Simulation summary

rhombohedral Ba2AgCu (11-20) (R3m) (6.9-Å-thick slab) was studied in SG4, where its density of electronic states g(E) within roughly 0.2 eV on either side of the Fermi level equals 0.786 states/eV per atom. tetragonal FeNi2 (110) (I4/mmm) (5.2-Å-thick slab) was studied in WC, where its density of electronic states g(E) within roughly 0.2 eV on either side of the Fermi level equals 1.183 states/eV per atom, its degree of spin polarisation around EF equals -68.57 % and its maximum spin magnetic moment on a single atom equals 3.102 Bohr magnetons. orthorhombic MnPt5Ni6 (010) (Cmmm) (16.8-Å-thick slab) was studied in r2SCAN meta-GGA, where its density of electronic states g(E) within roughly 0.2 eV on either side of the Fermi level equals 1.008 states/eV per atom, its degree of spin polarisation around EF equals -60.09 % and its maximum spin magnetic moment on a single atom equals 3.862 Bohr magnetons. orthorhombic Ti4In (010) (Immm) (5.8-Å-thick slab) was studied in DFT-LDA, where its density of electronic states g(E) within roughly 0.2 eV on either side of the Fermi level equals 1.782 states/eV per atom. Within SOGGA, a (100) film of CaPtAl (about 7 Å thick, with Sn for the outermost Al) is found to have a density of electronic states g(E) within roughly 0.2 eV on either side of the Fermi level of 0.468 states/eV per atom. Within r2SCAN meta-GGA, the (010) surface of Mg3In2Ga (Cmmm) (6.8 Å film) is found to have a density of electronic states g(E) within roughly 0.2 eV on either side of the Fermi level of 0.502 states/eV per atom. The (110) surface of WPtAu (P4/nmm) (9.8 Å film) was studied in HSE06 hybrid DFT, where its density of electronic states g(E) within roughly 0.2 eV on either side of the Fermi level equals 0.406 states/eV per atom. Within SG4, the (001) surface of Ti3Rh2Pt2 (C2/m) (6.3 Å film) is found to have a density of electronic states g(E) within roughly 0.2 eV on either side of the Fermi level of 0.812 states/eV per atom. tetragonal Zr4Ag (I4/m) was studied in TM, where its density of electronic states g(E) within roughly 0.2 eV on either side of the Fermi level equals 1.009 states/eV per atom. Within DFT-LDA, the (001) surface of Pd4Ag5 (I4/mmm) (4.0 Å film) (remark: doubtful) is found to have a density of electronic states g(E) within roughly 0.2 eV on either side of the Fermi level of 0.577 states/eV per atom. Within HSE12s, tetragonal V5W4Cr (110) (P4/mmm) (4.3-Å-thick slab) is found to have a density of electronic states g(E) within roughly 0.2 eV on either side of the Fermi level of 1.131 states/eV per atom. tetragonal AuAg2In (100) (I4/mmm) (4.1-Å-thick slab) was studied in TM (remark: doubtful), where its density of electronic states g(E) within roughly 0.2 eV on either side of the Fermi level equals 0.269 states/eV per atom. Within r2SCAN meta-GGA, a (110) thin film of HfCu2In (≈9 Å thick, Cu → Co substitution at the outermost Cu sites) is found to have a density of electronic states g(E) within roughly 0.2 eV on either side of the Fermi level of 0.719 states/eV per atom and a degree of spin polarisation around EF of -37.71 %. A (010) thin film of Ta5Sn (approx. thickness: 14 Å, orientation: {110} (parent cubic basis), substitution: Nb for outermost Ta) was studied in DFT (PBEsol), where its density of electronic states g(E) within roughly 0.2 eV on either side of the Fermi level equals 1.056 states/eV per atom. A (110) thin film of TiNb (approximately 14 Å thick) was studied in HSE06 hybrid DFT, where its density of electronic states g(E) within roughly 0.2 eV on either side of the Fermi level equals 1.364 states/eV per atom. Within r²SCAN+rVV10, tetragonal NiCu3 (100) (I4/mmm) (7.1-Å-thick slab) (remark: doubtful) is found to have a density of electronic states g(E) within roughly 0.2 eV on either side of the Fermi level of 0.444 states/eV per atom.